Zr4Ti2NbMoSi8 [No. 8] by PBEsol (remark: doubtful: it includes the strain energy of another functional's geometry) -> E_mix (ref. Zr2TiMoSi4 and Zr2TiNbSi4, both Pm) 0.623 meV atom⁻¹